First-principles data

We ran a learned potential, harmonic, on a structure that the potential relaxed and DFT didn't on MgIrH3 (space group Cmcm) (element: H) and found that its lowest Γ-point optical phonon frequency from a machine-learned potential (negative if imaginary) is 120 1/cm, its maximum phonon frequency at Γ from a machine-learned interatomic potential (no NAC) is 2049 1/cm, its lowest phonon frequency at cell-doubling wavevectors from a machine-learning potential (negative if imaginary) is 33 1/cm, its imaginary soft-mode frequency from an ML potential (most negative value, 0 if none) is -19 1/cm and its highest phonon wavenumber calculated with a machine-learning force field is 2051 1/cm.
We ran PET-MAD, harmonic (on a structure that the potential relaxed and DFT didn't) on γ-lithium metaborate and found that its lowest Γ-point optical phonon frequency from a machine-learned potential (negative if imaginary) is 303 1/cm, its maximum phonon frequency at Γ from a machine-learned interatomic potential (no NAC) is 961 1/cm, its lowest phonon frequency at cell-doubling wavevectors from a machine-learning potential (negative if imaginary) is 154 1/cm, its imaginary soft-mode frequency from an ML potential (most negative value, 0 if none) is 0 1/cm, its highest phonon wavenumber calculated with a machine-learning force field is 1227 1/cm and its average vibrational frequency calculated with a machine-learned force field is 607 1/cm.
We ran a learned potential, harmonic, on a structure that the potential relaxed and DFT didn't on Te7O12F4 (space group C2) and found that its lowest Γ-point optical phonon frequency from a machine-learned potential (negative if imaginary) is 22 1/cm, its maximum phonon frequency at Γ from a machine-learned interatomic potential (no NAC) is 825 1/cm, its lowest phonon frequency at cell-doubling wavevectors from a machine-learning potential (negative if imaginary) is -9 1/cm and its highest phonon wavenumber calculated with a machine-learning force field is 873 1/cm.
We ran a learned potential, harmonic, on a structure that the potential relaxed and DFT didn't on Li4BSb (space group Cmmm) and found that its lowest Γ-point optical phonon frequency from a machine-learned potential (negative if imaginary) is 16 1/cm, its maximum phonon frequency at Γ from a machine-learned interatomic potential (no NAC) is 1437 1/cm, its lowest phonon frequency at cell-doubling wavevectors from a machine-learning potential (negative if imaginary) is -79 1/cm, its imaginary soft-mode frequency from an ML potential (most negative value, 0 if none) is -79 1/cm and its highest phonon wavenumber calculated with a machine-learning force field is 1541 1/cm.
We ran a learned potential, harmonic, on a structure that the potential relaxed and DFT didn't on KNaSO4 (space group Cmcm) and found that its lowest Γ-point optical phonon frequency from a machine-learned potential (negative if imaginary) is 60 1/cm, its maximum phonon frequency at Γ from a machine-learned interatomic potential (no NAC) is 1201 1/cm, its lowest phonon frequency at cell-doubling wavevectors from a machine-learning potential (negative if imaginary) is 22 1/cm, its imaginary soft-mode frequency from an ML potential (most negative value, 0 if none) is 0 1/cm, its highest phonon wavenumber calculated with a machine-learning force field is 1222 1/cm and its average vibrational frequency calculated with a machine-learned force field is 429 1/cm.
We ran a learned potential, harmonic, on a structure that the potential relaxed and DFT didn't on Re6CuSn3As11 (space group R3m) (element: Sn) and found that its lowest Γ-point optical phonon frequency from a machine-learned potential (negative if imaginary) is 44 1/cm, its maximum phonon frequency at Γ from a machine-learned interatomic potential (no NAC) is 300 1/cm, its lowest phonon frequency at cell-doubling wavevectors from a machine-learning potential (negative if imaginary) is 44 1/cm, its imaginary soft-mode frequency from an ML potential (most negative value, 0 if none) is 0 1/cm, its highest phonon wavenumber calculated with a machine-learning force field is 300 1/cm and its average vibrational frequency calculated with a machine-learned force field is 175 1/cm.
When NaPdH2 (space group P4/mmm) is calculated with PET-OMAD, harmonic (on a structure that the potential relaxed and DFT didn't), the lowest Γ-point optical phonon frequency from a machine-learned potential (negative if imaginary) is 173 1/cm, the maximum phonon frequency at Γ from a machine-learned interatomic potential (no NAC) is 1409 1/cm, the lowest phonon frequency at cell-doubling wavevectors from a machine-learning potential (negative if imaginary) is 17 1/cm, the imaginary soft-mode frequency from an ML potential (most negative value, 0 if none) is 0 1/cm, the highest phonon wavenumber calculated with a machine-learning force field is 1560 1/cm and the average vibrational frequency calculated with a machine-learned force field is 517 1/cm.
When trirutile LiNbWO6 is calculated with a learned potential, harmonic, on a structure that the potential relaxed and DFT didn't, the lowest Γ-point optical phonon frequency from a machine-learned potential (negative if imaginary) is 33 1/cm, the maximum phonon frequency at Γ from a machine-learned interatomic potential (no NAC) is 970 1/cm, the lowest phonon frequency at cell-doubling wavevectors from a machine-learning potential (negative if imaginary) is -40 1/cm, the imaginary soft-mode frequency from an ML potential (most negative value, 0 if none) is -40 1/cm and the highest phonon wavenumber calculated with a machine-learning force field is 978 1/cm.
We ran PET-OMAD, harmonic (on a structure that the potential relaxed and DFT didn't) on scandium monoselenide (space group P6_3/mmc) and found that its lowest Γ-point optical phonon frequency from a machine-learned potential (negative if imaginary) is 151 1/cm, its maximum phonon frequency at Γ from a machine-learned interatomic potential (no NAC) is 261 1/cm, its lowest phonon frequency at cell-doubling wavevectors from a machine-learning potential (negative if imaginary) is 73 1/cm, its imaginary soft-mode frequency from an ML potential (most negative value, 0 if none) is 0 1/cm, its highest phonon wavenumber calculated with a machine-learning force field is 261 1/cm and its average vibrational frequency calculated with a machine-learned force field is 168 1/cm.
When YAcIn (space group P6_3/mmc) is calculated with PET-OMat, harmonic, on a structure that the potential relaxed and DFT didn't, the lowest Γ-point optical phonon frequency from a machine-learned potential (negative if imaginary) is 42 1/cm, the maximum phonon frequency at Γ from a machine-learned interatomic potential (no NAC) is 121 1/cm, the lowest phonon frequency at cell-doubling wavevectors from a machine-learning potential (negative if imaginary) is -31 1/cm, the imaginary soft-mode frequency from an ML potential (most negative value, 0 if none) is -31 1/cm and the highest phonon wavenumber calculated with a machine-learning force field is 127 1/cm.
When CsAgTe (space group P4/nmm) (element: Ag) is calculated with PET-OMAD, harmonic (on a structure that the potential relaxed and DFT didn't), the lowest Γ-point optical phonon frequency from a machine-learned potential (negative if imaginary) is 16 1/cm, the maximum phonon frequency at Γ from a machine-learned interatomic potential (no NAC) is 114 1/cm, the lowest phonon frequency at cell-doubling wavevectors from a machine-learning potential (negative if imaginary) is 13 1/cm, the imaginary soft-mode frequency from an ML potential (most negative value, 0 if none) is 0 1/cm, the highest phonon wavenumber calculated with a machine-learning force field is 119 1/cm and the average vibrational frequency calculated with a machine-learned force field is 70 1/cm.
When TiCoP (space group Pnma) is calculated with a learned potential, harmonic, on a structure that the potential relaxed and DFT didn't, the lowest Γ-point optical phonon frequency from a machine-learned potential (negative if imaginary) is 162 1/cm, the maximum phonon frequency at Γ from a machine-learned interatomic potential (no NAC) is 439 1/cm, the lowest phonon frequency at cell-doubling wavevectors from a machine-learning potential (negative if imaginary) is 108 1/cm, the imaginary soft-mode frequency from an ML potential (most negative value, 0 if none) is 0 1/cm, the highest phonon wavenumber calculated with a machine-learning force field is 448 1/cm and the average vibrational frequency calculated with a machine-learned force field is 287 1/cm.
When BaSrZn2O4 (space group Amm2) is calculated with a learned potential, harmonic, on a structure that the potential relaxed and DFT didn't, the lowest Γ-point optical phonon frequency from a machine-learned potential (negative if imaginary) is 34 1/cm, the maximum phonon frequency at Γ from a machine-learned interatomic potential (no NAC) is 677 1/cm, the lowest phonon frequency at cell-doubling wavevectors from a machine-learning potential (negative if imaginary) is -23 1/cm, the imaginary soft-mode frequency from an ML potential (most negative value, 0 if none) is -23 1/cm and the highest phonon wavenumber calculated with a machine-learning force field is 699 1/cm.
When Tl2CdSnTe4 (space group I-42m) (element: Tl) is calculated with PET-MAD, harmonic (on a structure that the potential relaxed and DFT didn't), the lowest Γ-point optical phonon frequency from a machine-learned potential (negative if imaginary) is 14 1/cm, the maximum phonon frequency at Γ from a machine-learned interatomic potential (no NAC) is 185 1/cm, the lowest phonon frequency at cell-doubling wavevectors from a machine-learning potential (negative if imaginary) is 10 1/cm, the imaginary soft-mode frequency from an ML potential (most negative value, 0 if none) is 0 1/cm, the highest phonon wavenumber calculated with a machine-learning force field is 187 1/cm and the average vibrational frequency calculated with a machine-learned force field is 77 1/cm.
When GdMn2H6 (space group F-43m) (element: H) is calculated with PET-OMat, harmonic, on a structure that the potential relaxed and DFT didn't, the lowest Γ-point optical phonon frequency from a machine-learned potential (negative if imaginary) is -163 1/cm, the maximum phonon frequency at Γ from a machine-learned interatomic potential (no NAC) is 1766 1/cm, the lowest phonon frequency at cell-doubling wavevectors from a machine-learning potential (negative if imaginary) is -191 1/cm, the imaginary soft-mode frequency from an ML potential (most negative value, 0 if none) is -191 1/cm and the highest phonon wavenumber calculated with a machine-learning force field is 1766 1/cm.
When CaRhSi2 (space group Cmcm) (element: Rh) is calculated with a learned potential, harmonic, on a structure that the potential relaxed and DFT didn't, the lowest Γ-point optical phonon frequency from a machine-learned potential (negative if imaginary) is 67 1/cm, the maximum phonon frequency at Γ from a machine-learned interatomic potential (no NAC) is 432 1/cm, the lowest phonon frequency at cell-doubling wavevectors from a machine-learning potential (negative if imaginary) is 47 1/cm, the imaginary soft-mode frequency from an ML potential (most negative value, 0 if none) is 0 1/cm, the highest phonon wavenumber calculated with a machine-learning force field is 433 1/cm and the average vibrational frequency calculated with a machine-learned force field is 220 1/cm.
We ran a learned potential, harmonic, on a structure that the potential relaxed and DFT didn't on Sr3Ru(CN)4 (space group P1) and found that its lowest Γ-point optical phonon frequency from a machine-learned potential (negative if imaginary) is 45 1/cm, its maximum phonon frequency at Γ from a machine-learned interatomic potential (no NAC) is 1896 1/cm, its lowest phonon frequency at cell-doubling wavevectors from a machine-learning potential (negative if imaginary) is -15 1/cm, its imaginary soft-mode frequency from an ML potential (most negative value, 0 if none) is -15 1/cm and its highest phonon wavenumber calculated with a machine-learning force field is 1923 1/cm.
When SrBiI (space group P4/nmm) is calculated with PET-MAD, harmonic (on a structure that the potential relaxed and DFT didn't), the lowest Γ-point optical phonon frequency from a machine-learned potential (negative if imaginary) is -39 1/cm, the maximum phonon frequency at Γ from a machine-learned interatomic potential (no NAC) is 130 1/cm, the lowest phonon frequency at cell-doubling wavevectors from a machine-learning potential (negative if imaginary) is -38 1/cm, the imaginary soft-mode frequency from an ML potential (most negative value, 0 if none) is -39 1/cm and the highest phonon wavenumber calculated with a machine-learning force field is 143 1/cm.
We ran PET-OMAD, harmonic (on a structure that the potential relaxed and DFT didn't) on KInSnTe4 (space group I222) (element: In) and found that its lowest Γ-point optical phonon frequency from a machine-learned potential (negative if imaginary) is 12 1/cm, its maximum phonon frequency at Γ from a machine-learned interatomic potential (no NAC) is 200 1/cm, its lowest phonon frequency at cell-doubling wavevectors from a machine-learning potential (negative if imaginary) is 13 1/cm, its imaginary soft-mode frequency from an ML potential (most negative value, 0 if none) is 0 1/cm, its highest phonon wavenumber calculated with a machine-learning force field is 205 1/cm and its average vibrational frequency calculated with a machine-learned force field is 94 1/cm.
We ran a learned potential, harmonic, on a structure that the potential relaxed and DFT didn't on YTa3Te3 (space group P6_3/m) (element: Te) and found that its lowest Γ-point optical phonon frequency from a machine-learned potential (negative if imaginary) is -26 1/cm, its maximum phonon frequency at Γ from a machine-learned interatomic potential (no NAC) is 185 1/cm, its lowest phonon frequency at cell-doubling wavevectors from a machine-learning potential (negative if imaginary) is -17 1/cm, its imaginary soft-mode frequency from an ML potential (most negative value, 0 if none) is -26 1/cm and its highest phonon wavenumber calculated with a machine-learning force field is 201 1/cm.
We ran a learned potential, harmonic, on a structure that the potential relaxed and DFT didn't on CrB-type HfPt and found that its lowest Γ-point optical phonon frequency from a machine-learned potential (negative if imaginary) is 94 1/cm, its maximum phonon frequency at Γ from a machine-learned interatomic potential (no NAC) is 162 1/cm, its lowest phonon frequency at cell-doubling wavevectors from a machine-learning potential (negative if imaginary) is 22 1/cm, its imaginary soft-mode frequency from an ML potential (most negative value, 0 if none) is 0 1/cm, its highest phonon wavenumber calculated with a machine-learning force field is 168 1/cm and its average vibrational frequency calculated with a machine-learned force field is 115 1/cm.
We ran a learned potential, harmonic, on a structure that the potential relaxed and DFT didn't on Hf3Os3SiAs2 (space group P-62m) and found that its lowest Γ-point optical phonon frequency from a machine-learned potential (negative if imaginary) is 50 1/cm, its maximum phonon frequency at Γ from a machine-learned interatomic potential (no NAC) is 414 1/cm, its lowest phonon frequency at cell-doubling wavevectors from a machine-learning potential (negative if imaginary) is -24 1/cm, its imaginary soft-mode frequency from an ML potential (most negative value, 0 if none) is -24 1/cm and its highest phonon wavenumber calculated with a machine-learning force field is 419 1/cm.
We ran a learned potential, harmonic, on a structure that the potential relaxed and DFT didn't on RbBiO3 (space group Pm-3m) and found that its lowest Γ-point optical phonon frequency from a machine-learned potential (negative if imaginary) is 119 1/cm, its maximum phonon frequency at Γ from a machine-learned interatomic potential (no NAC) is 545 1/cm, its lowest phonon frequency at cell-doubling wavevectors from a machine-learning potential (negative if imaginary) is 49 1/cm, its imaginary soft-mode frequency from an ML potential (most negative value, 0 if none) is 0 1/cm, its highest phonon wavenumber calculated with a machine-learning force field is 685 1/cm and its average vibrational frequency calculated with a machine-learned force field is 236 1/cm.
We ran a learned potential, harmonic, on a structure that the potential relaxed and DFT didn't on OsBeGe (space group I4mm) (element: Ge) and found that its lowest Γ-point optical phonon frequency from a machine-learned potential (negative if imaginary) is 183 1/cm, its maximum phonon frequency at Γ from a machine-learned interatomic potential (no NAC) is 489 1/cm, its lowest phonon frequency at cell-doubling wavevectors from a machine-learning potential (negative if imaginary) is 118 1/cm, its imaginary soft-mode frequency from an ML potential (most negative value, 0 if none) is 0 1/cm, its highest phonon wavenumber calculated with a machine-learning force field is 506 1/cm and its average vibrational frequency calculated with a machine-learned force field is 270 1/cm.